With PBEsol, we obtain for Ta2VFe3 (P63/mmc, hexagonal) a lowest optical phonon frequency at Γ (imaginary shown as negative) of 67.03 cm-1.